[PBEsol on HSE06 geometries] Al1 N1, complex of nitrogen-site carbon and nitrogen-site carbon, charge +1, spin 1/2, about Cs symmetry, nucleus: Al with 2 N at 1.82 Å and 2 C at 1.87 to 1.97 Å, 1.87 Å from the atom with the most spin (remark: this charge is never the stable one; the isotropic part lacks core polarization): isotropic ²⁷Al HFCC = -12.1 MHz, ²⁷Al anisotropic hyperfine constant b (A∥ = a + 2b) = -0.81 MHz
[HSE06] rhombohedral LaAlO3 in R-3c, interstitial Cl (remark: a lower state may be missing; the guest may have taken a host atom's site; this method missed its lab check): lowest stable defect charge state = -1 e
[transition-state theory on r2SCAN+rVV10] dimerized silicon (100)-(2×1) with one Si–H bond per dimer atom, reaction Si-H* + Sn(iPr)(NMe2)3 → Si-Sn(iPr)(NMe2)2* + HNMe2 (ligand exchange on a hydrogen-ended surface), in-plane supercell area of 1.18 nm² (remark: not checked against measurements): log10 of the first-order rate constant in s⁻¹ for barrier crossing from the adsorbed state at 100 °C = 8.4, log10 of the first-order rate constant in s⁻¹ for barrier crossing from the adsorbed state at 200 °C = 9.3, log10 of the first-order rate constant in s⁻¹ for barrier crossing from the adsorbed state at 300 °C = 9.9, log10 of the first-order rate constant in s⁻¹ for barrier crossing from the adsorbed state at 400 °C = 10.3
[DD-PBE0] molecule of N2 occupying an interstice of the amorphous InGaZnO4 network, sites beside voids, averaged (remark: a learned potential made the glass; not checked against measurements; a lower hop is often missed; one hop doesn't show how mobile it is): E_mig of the lowest-barrier single jump of N2 at q = 0 = 1.68 eV
[r2SCAN-D4/SMD//B3LYP-D4] the aqueous oxidation of the Si-H bond of Si(SiH3)3-H (a cluster model of silicon) by HO2⁻, 2 further explicit waters, etchant at 1 mol/L, multistep oxidation (remark: this method missed its lab check; the change with temperature is unreliable): base-10 logarithm of the per-bond Eyring rate in s⁻¹ at 80 °C and an etchant concentration of 1 mol L⁻¹ = 4.7
[HISS] 4H-SiC in P6_3mc, complex of carbon-site chlorine and silicon-site arsenic, on the hexagonal C and hexagonal Si sites, magnetic moment 0 μB in the +2 charge state and 1 μB in the +1 state, metastable configuration at charge +2 (remark: depends on the cell's size; such barriers missed their lab check, and real ones can be far lower): Marcus activation energy for hole capture by the defect in charge state +1 = 1.68 eV
[r2SCAN] As1 Ga1, complex of arsenic-site oxygen and gallium-site magnesium, most stable configuration of each charge state: defect relaxation volume in charge state -1 at EF = E_VBM = -12.7 Å^3, defect relaxation volume in charge state -1 at EF = E_CBM = -30.4 Å^3, minimum dE_f/dε over defect orientations for biaxial tensile strain in the (001) plane, q = -1, EF at the VBM = 42 meV/%, upper bound over defect orientations of the formation energy change per unit tensile biaxial strain in the (001) plane, charge -1, Fermi level at VBM = 113 meV/%, lowest slope of formation energy vs. tensile strain among defect orientations, uniaxial stress along [110], charge -1, Fermi level at the valence band maximum = -15 meV/%, maximum strain derivative of the defect formation energy over orientations, uniaxial tension along [110], charge state -1, Fermi level at the VBM = 83 meV/%
[HSE06] HfZrO4 in Pc, Ga on Hf's site next to a vacancy of O, polar orthorhombic phase, Hf and Zr in alternate (001) planes, charge -2, spin 1/2, on the O site with 2 Hf and 1 Zr at a mean 2.11 Å, about C1 symmetry, nucleus: Hf with 6 O at 2.03 to 2.33 Å, 3.3 Å from the atom with the most spin (remark: hardly checked against measurements for such a metal; the isotropic part lacks core polarization): isotropic component of the ¹⁷⁷Hf hyperfine tensor = -0.42 MHz, dipolar ¹⁷⁷Hf hyperfine coupling constant T (A∥ = a_iso + 2T) = 2.92 MHz
[HSE06 on r2SCAN geometries] amorphous 1:1:2 indium-gallium-zinc oxide, O atom (bonded to 1 In and 2 Zn; 1.56 Å from the defect) at interstitial H (charge -1; as a hydroxyl; nearest metals Zn at 2.2 Å, In at 2.4 Å, Zn at 2.4 Å, Zn at 2.7 Å and Zn at 3.0 Å) (remark: such values missed their lab check; a learned potential made the glass; it may ionize in a larger cell; metals trap two of the electrons, and in HSE06 such forms are almost never as stable as charge +1): NQCC C_Q for ¹⁷O = 3.21 MHz
[r2SCAN] hydroxylated monoclinic HfO2(001), with 7.6 bridging OH per nm², then modified (OH replaced by Cl: 5.7 per nm²), recoil ejection of HfCl from the surface, HfCl (bridging ligands included) kicked normal to and out of the surface, 4 Hf-O, 1 Hf-Cl and 1 Cl-Hf bonds to the surface, Hf lying 2.52 Å below the top atom, 1.06 nm² lateral cell, 0 K: mean d_Hf-O to the surface prior to the kick = 2.06 Å, pre-recoil Hf–Cl bond distance between the kicked species and the surface = 2.66 Å, pre-recoil Cl–Hf bond distance between the kicked species and the surface = 2.81 Å, initial Hf-Cl bond length within the group = 2.46 Å, sum of Bader charges over the group's atoms prior to recoil = 1.87 e, initial Bader charge of the Hf recoil atom = 2.53 e
[r2SCAN] alpha-quartz SiO2, complex of an interstitial hydrogen atom and silicon-site germanium, net magnetization 0 μB (q = +1), 1 μB (q = 0) (remark: it has rearranged away from the named sites; one charge is never the lowest (negative U)): configuration coordinate displacement ΔQ for the +1/0 transition = 9.26 amu^½ Å, ΔR_max between charge states +1 and 0 = 0.96 Å
[r2SCAN] OsAl in Pm-3m, Re migration by the vacancy mechanism, on Al's site, paired with a vacancy of Al (remark: not checked against measurements; in the lowest pair an atom of Os has filled the Al vacancy and left its own site empty): solute–vacancy binding energy (positive = attractive) = 0.25 eV
[HSE06 on r2SCAN geometries] a-In-Zn-O (cation ratio In:Zn = 1:5), Zn atom (bonded to 4 O; to 5 O without the defect; 2.42 Å from the defect) at an O vacancy (charge 0; the missing O was bonded to 4 Zn; nearest metals Zn at 1.7 Å, Zn at 1.7 Å, Zn at 1.8 Å, Zn at 2.4 Å and Zn at 3.2 Å) (remark: such values missed their lab check; a learned potential made the glass): nuclear quadrupole coupling constant C_Q of ⁶⁷Zn = 40.7 MHz
[HSE06 ΔSCF on r2SCAN+rVV10 geometries] bare (010) β-Ga2O3, Cl atom (bonded to Hf; Cl-Hf 2.31 Å) of intact adsorbed HfCl4, areal coverage of 0.73 per square nanometer (remark: its lab check passed, but had no case like this; the surface is metastable, as it has a lower form; at best metastable, as a reacted form is lower; a bond of the surface opens): Cl 2p3/2 BE (vs. E_vac of the adsorbate-free surface, one-point calibration to experiment) = 204.56 eV
[r2SCAN] Al1 As1, aluminum-on-arsenic antisite, net magnetization 2 μB (q = 0), 1 μB (q = -1): configuration coordinate displacement ΔQ for the 0/-1 transition = 2.49 amu^½ Å, ΔR_max between charge states 0 and -1 = 0.14 Å
[HSE06] W on Si's site near the interface of pseudomorphic Si0.75Ge0.25 on Si(001), site with 4 bonded Si neighbours, 2.0 Å into Si from interface 1 (remark: one site in one model; shallow levels aren't counted): preferred charge state in the p-type limit (Fermi level at the Si0.75Ge0.25 VBM) = 0.00 e, stable charge state at the CBM of Si0.75Ge0.25 = -1 e